First-principles data

1. amorphous TiSi2O6, one NO molecule: r2SCAN+rVV10 (remark: not checked against measurements; a learned potential made the glass; the search can miss sites where the gas takes an electron or reacts; in some cells counted from a lower form of the glass) energy of solution at the energetically preferred site (w.r.t. the free gas, negative means bound, median of 5 model cells) -0.45 eV, dissolution energy at the most favorable site including zero-point energy (referenced to the free gas, negative for binding, median across 5 cells) -0.41 eV
2. short-circuited capacitor of tetragonal P4mm KNbO3(001) with Ir-terminated IrAl(001) electrodes, 16 cation planes thick, ending in NbO2 below and KO above, CsCl-type IrAl strained to fit the film, abrupt single-domain model, polarized toward the top interface: r2SCAN+rVV10 (remark: not checked against measurements; the electrode is strained by up to 6.1%; carriers spilled into the film in r2SCAN+rVV10, so barriers and fields reflect a pinned band edge, not the interface) out-of-plane zero-field polarization of the structure at the film center 33.3 μC/cm2
3. gaseous MoCp2Br, name: bromobis(cyclopentadienyl)molybdenum: binary-encounter-Bethe (BEB) theory on Hartree-Fock orbitals with an ωB97M-V threshold (remark: not checked against measurements; its ionization threshold is unsure) kiz (Maxwellian, Te = 2 eV) 1.8e-15 m³/s
4. PtAl2 [No. 225], fluorite-type structure, under a constant hydrostatic tension of 2 GPa, in tension along [100], other stresses relaxed, stress and strain counted from the hydrostatic state: r²SCAN (remark: past the first instability in r2SCAN) ε_trans along [010] at ε_axial = +40% -10.5 %, ε_trans along [010] at ε_axial = +42.5% -10.8 %, ε_trans along [010] at ε_axial = +45% -11.0 %, ε_trans along [010] at ε_axial = +47.5% -11.3 %, ε_trans along [010] at ε_axial = +50% -11.5 %, ε_trans along [010] at ε_axial = +52.5% -11.7 %
5. amorphous mixed oxide of indium, gallium and zinc in the atomic proportions 1:4:1, O atom (bonded to 2 Ga and 1 Zn; 3.05 Å from the defect) at an O vacancy (charge +2; the missing O was bonded to 2 Ga and 1 Zn; nearest metals Ga at 2.1 Å, Ga at 2.4 Å, Ga at 2.8 Å, Ga at 3.0 Å and Zn at 3.2 Å): r²SCAN (remark: not checked against measurements; a learned potential made the glass; without the cell's charged background, about 0.2 eV higher per unit of positive charge; with the core hole its sign may differ) initial-state O 1s binding energy relative to the average for oxygen in the defect-free film 0.17 eV, change in the atom's initial-state O 1s binding energy on introducing the defect 0.09 eV
6. layered hexagonal ZnO doped with 25 cat% Be, held flat, clamped to the wurtzite phase's (0001) plane at +3% biaxial strain, one quasi-random Zn36Be12O48 cell: r2SCAN+rVV10 (remark: not checked against measurements) relative energy (wurtzite film = 0) 156.3 meV per formula unit
7. vacuum-separated Hf0.5Zr0.5O2 (101) slab containing 6 cation planes and constructed from the tetragonal structure (space group P42/nmc), indexed on a 3.6 × 3.6 × 5.2 Å cell, Hf and Zr in alternate planes, 1×2 cell, bare, doped with 1 Si for Hf per 90 Å² cell, dopants in the second cation layer at the face with the lower vacuum level before doping: r2SCAN+rVV10 (remark: this method missed its lab check) energy change on moving Si from the middle of the film to this site (negative if favorable) -0.139 eV per Si
8. Co atom inserted into amorphous Na2Si2O5, mean over cells' lowest sites: r²SCAN (remark: not checked against measurements; a learned potential made the glass) transition level ε(1+/2+) measured from the VBM 2.34 eV, transition level ε(0/1+) measured from the VBM 3.45 eV, transition level ε(1-/0) measured from the VBM 3.57 eV
9. amorphous In-Ga oxide (In:Ga = 1:5), O atom (bonded to 3 Ga; to 1 In and 2 Ga without the defect; 2.10 Å from the defect) at an O vacancy holding one H (charge -1; as H on metal; the missing O was bonded to 3 Ga; nearest metals Ga at 1.8 Å, Ga at 1.8 Å, Ga at 2.6 Å, Ga at 3.4 Å and Ga at 3.5 Å): r²SCAN (remark: such values missed their lab check; a learned potential made the glass; metals trap two of the electrons, and in HSE06 such forms are almost never as stable as charge +1; includes a lasting rearrangement of the glass) ¹⁷O QCC (C_Q) 4.52 MHz, EFG asymmetry parameter η 0.47
10. HI adsorbate on Ru(0001) predosed with 1.3 hfac per square nanometre, 1.59 nm² cell, hfac: hexafluoroacetylacetonate: r2SCAN+rVV10//rev-vdW-DF2 (remark: the same calculation in rev-vdW-DF2 missed its lab check on clean surfaces) binding energy to the surface (negative if bound) -1.16 eV
11. interstitial H near the a-Al2O3/a-SiO2 interface, 4.3 Å into the amorphous SiO2 from interface 2, bonded to 1 O at charge +1, bonded to 1 Si at charge -1: r²SCAN (remark: one site in one model; a metastable level in HSE06; its rebonding leaves an atom further out short of a bond; the H stays a proton, with its electrons on the stack's own atoms; its depth differs with its charge; the same calculation in HSE06 missed its lab check) thermodynamic transition level ε(+1/0) relative to the valence band maximum of amorphous Al2O3 3.76 eV
12. 4H-SiC (P63mc) with Be on 2.78% of the C sites (1.3×10²¹ cm⁻³), periodic array of neutral dopants, site beside 4 Si (quasi-cubic), at the undoped r2SCAN lattice, site symmetry 3m, no spin-orbit coupling: LAK on r2SCAN geometries (remark: not checked against measurements; another form is close in energy, and other methods may prefer it; the valence band edge is ill-defined) calculated mean energy of the lowest minority-spin Be p level in the gap (above the valence band edge) 0.85 eV, calculated bottom of the lowest minority-spin Be p level in the gap (above the valence band edge) 0.72 eV, calculated top of the lowest minority-spin Be p level in the gap (above the valence band edge) 0.99 eV, filling of the lowest minority-spin Be p level in the gap 96 %, share on Be of the lowest minority-spin Be p level in the gap 28 %